Calculated properties

formula & symmetry & system & method & remark & CBM effective mass [mₑ] & measured \\
\hline
orthorhombic Nb$_2$O$_5$ & Pmmn, orthorhombic & +1.5% biaxial strain in the (010) plane & DFT (PBE) & - & 0.73 & Nb2O5 (α): electron mass = 4 m_e (oxygen-deficient, n-type, Seebeck effect) \\
monoclinic HfO$_8$Ti$_3$ & Cm, monoclinic & -2.25% biaxial strain in the (001) plane & GFN1-xTB (tight binding) & - & 2.07 & - \\
GeHf2N4 & Pm & - & DFT (PBE) & doubtful & 0.41 & - \\
orthorhombic SiCN$_2$H$_5$BrCl$_2$ & Pmm2, orthorhombic & at 2 GPa & DFT (LDA) & - & 0.25 & - \\
orthorhombic O$_6$Si$_2$Ti & C222, orthorhombic & on the lattice of SnSi2O6 & DFT (r2SCAN) & - & 3.18 & - \\
tetragonal CdGaInSe$_4$ & I$\bar{4}$, tetragonal & -4.5% biaxial strain in the (110) plane, other dimensions held & DFT (PBE) & - & 0.11 & - \\
rhombohedral S$_2$W & - & - & r²SCAN+D3(BJ) & - & 0.56 & - \\
rhombohedral Al$_2$MgO$_4$ & R3m, rhombohedral & - & LAK & - & 0.39 & - \\
ScBi2GaO6 & R-3 & -1% biaxial strain in the (0001) plane & DFT (PBEsol) & - & 0.44 & - \\
tetragonal GeN$_8$Si$_5$ & I$\bar{4}$, tetragonal & -1% biaxial strain in the (110) plane & DFT (PBEsol) & - & 0.62 & - \\
cubic GeO$_3$Ti & - & - & DFT (PBEsol) & - & 0.27 & - \\
Mg2Zn2S3Se & P3m1 & +0.8% biaxial strain in the (10-10) plane & revPBE+SOC & - & 0.21 & - \\
trigonal Cu$_2$InO$_4$Sc & P312, trigonal & - & DFT (PBE) & - & 0.61 & - \\
monoclinic AlGaO$_6$Sc$_2$ & Cm, monoclinic & - & DFT (PBEsol) & - & 1.24 & - \\
monoclinic Hg$_2$O$_4$S & P2/c, monoclinic & -2% biaxial strain in the (001) plane & rev-vdW-DF2 & - & 0.38 & - \\
orthorhombic HO$_2$Sc & Cmc2$_1$, orthorhombic & at 4 GPa & r²SCAN+rVV10 & doubtful & 1.63 & - \\